the reaction Si(CH3)(N(C(CH3)(NCH3))(CH3))* → SiN(C(CH3)(NCH3))(CH3)* + CH3* on Ni(111); harmonic transition-state theory on optB88-vdW//rev-vdW-DF2 (remark: the same calculation in rev-vdW-DF2 missed its lab check on barriers); log10 of the forward rate constant in s⁻¹ (200 °C) 1.1; log10 of the forward rate constant in s⁻¹ (300 °C) 3.2; log10 of the forward rate constant in s⁻¹ (400 °C) 4.7; log10 of the backward rate constant in s⁻¹ (300 °C, per site at unit coverages) 6.6
hexagonal La2O3, Ti_La defect, spin state with total moment 1 μB for defect charge 0 and 0 μB for defect charge -1, metastable form of the defect at charge -1; DD-r2SCAN (remark: a lower electronic state was found; from an extrapolated curve; such barriers missed their lab check, and real ones can be far lower); classical capture barrier from the configuration-coordinate curves (electron capture at charge 0) 0.06 eV; Marcus capture barrier (electron capture at charge 0) 0.08 eV
Si on Ga's site with added H near the interface of Al2O3 on cation-terminated In0.5Ga0.5As(001), 3.7 Å beneath interface 1 in In0.5Ga0.5As, upper cation-terminated (001) In0.5Ga0.5As–Al2O3 interface; HISS (remark: one site in one model; not checked against measurements); binding energy (positive if bound) relative to a free H atom (charge +1 before and after) 0.95 eV; binding energy (positive if bound) relative to a free H atom (Fermi level at the CBM of In0.5Ga0.5As) 1.66 eV
Mn at the Σ9 symmetric tilt GB in fcc Ir with boundary plane (114) and tilt axis [1-10], solute in place of Ir, solute density per area 0.8 nm⁻²; DFT (PBEsol) (remark: a lower structure may exist); magnetic moment of the Mn solute 3.33 μB
4H-SiC, Cl_C defect, 4H, q = +1, Cs symmetry; DFT (r2SCAN) (remark: the ground state's spin is unsure); mean distance from Cl to 3 Si neighbours (for the defect's Cl, 96-site cell, one k-point) 2.266 Å; net spin moment 0 μB
dissociation of adsorbed CH3O into adsorbed CH3 and O on Rh(100); r2SCAN+rVV10//rev-vdW-DF2 (remark: the same calculation in rev-vdW-DF2 missed its lab check); activation barrier from the adsorbed reactant 1.52 eV
extra Ta atom in FSG dielectric (SiOF) (7% F), total charge +1, sample mean over the set of cells; PBEsol on r2SCAN geometries (remark: not checked against measurements; the glass is a bond-switching model; a saddle is unconfirmed; a lower path may be missing); barrier to migrate 10 Å from its lowest site 3.41 eV
clean GaAs(001)-β2(2×4), neutral Te atom on As's site, surface supercell of 2.55 nm²; HSE06-D3(BJ)//r2SCAN+rVV10 (remark: r2SCAN+rVV10 missed its lab check; the reference has a trapped carrier, so it depends on that one's depth); segregation energy from the seventh atomic layer to the top atomic layer (negative if favourable) -0.90 eV; segregation energy from the seventh atomic layer to the third atomic layer (a fourfold site) (negative if favourable) -0.34 eV; segregation energy from the seventh atomic layer to the third atomic layer (a threefold site next to one anion) (negative if favourable) -0.75 eV; segregation energy from the seventh atomic layer to the fifth atomic layer (negative if favourable) -0.24 eV
single Au adatom at a close-packed step on vicinal Ag(100); transition-state theory on PBEsol with r2SCAN+rVV10's prefactor (remark: the same calculation in r2SCAN+rVV10 missed its lab check on barriers); rate per path of hopping on the terrace (25 °C) 15 s⁻¹; rate per path of hopping on the terrace (100 °C) 2600 s⁻¹; rate per path of hopping on the terrace (250 °C) 910000 s⁻¹; rate per path of hopping on the terrace (400 °C) 2.4e+07 s⁻¹
ZrO2 (polar orthorhombic Pca2₁) doped with In on 6.25% of the cation sublattice and charge-balanced by vacancies on 1.56% of O sites, (001) film, -2% biaxial strain, Zr30In2O63 SQS cell, homogeneous polarization switching via the tetragonal phase; DFT (PBEsol) (remark: not checked against measurements); switching barrier 28.9 meV per formula unit; energy of the reversed state relative to the start, with the dopants left in place -0.6 meV per formula unit; spontaneous polarization (half the charge switched along c) 56.0 μC/cm²
elementary step CHCHCHCHCO* + O* → CCHCHCHCO* + OH* on Pt(111); rev-vdW-DF2; C-H distance in the transition state (breaking bond) 1.38 Å; H-O distance in the transition state (forming bond) 1.26 Å; magnitude of the transition state's imaginary frequency (rigid slab) 1507 cm-1; net Bader charge on the adsorbate in the transition state -0.65 e; zero-point correction to the forward barrier -0.12 eV
Si dangling bond (backed by two Si and one O) near the interface of SiO2 on Si(001) under 1.5% biaxial compression, 0.7 Å into the Si from interface 2, total charge 0, reaction: Si• + H2 → Si-H + H; RPBE (remark: one path at one site in one model; the released atom ends up bonded, not free; the same calculation in HSE06 missed its lab check); forward barrier 0.32 eV; reverse barrier 0.34 eV; reaction energy (final less initial state) -0.03 eV